DFT results

Q: What does HSE06 give for SrMgZnGa₂ (I-4m2, no. 119) (at 3 GPa)?
A: The lowest zone-centre optic mode frequency (negative when imaginary) is 98.93 cm-1.

Task: estimate the PBEsol result for SiGeO4 (P2/c).
Answer: lowest zone-centre optic mode frequency (negative when imaginary) 204.2 cm-1, lattice thermal conductivity (κxx + κyy + κzz)/3 at room temperature 27.86 W/m·K and average lattice thermal conductivity of the isotopically pure crystal at room temperature 28.87 W/m·K

Q: What does r2SCAN give for HgZn₄SSe₄ (R3m, no. 160)?
A: The lowest zone-centre optic mode frequency (negative when imaginary) is 21.84 cm-1 and the κL,c(300 K) is 0.611 W/m·K.

Q: What does PET-MAD-S 1.6 (machine-learned potential) give for Cd₂Zn₄S₃Se₃ (P3m1, no. 156)?
A: The lowest zone-centre optic mode frequency (negative when imaginary) is 25.77 cm-1.